We ran LDA on Si$_{4}$CSn$_{3}$ in No. 6 (under uniaxial strain of +3% in the [010] direction) and found that its V/N is 21 Å³/atom.
We ran PBE+D3 on CaMg2Sb2 in P-3m1 (+1% uniaxial strain along [11-20], other dimensions held) and found that its computed E$_{g}$ (direct) is 1.286 eV.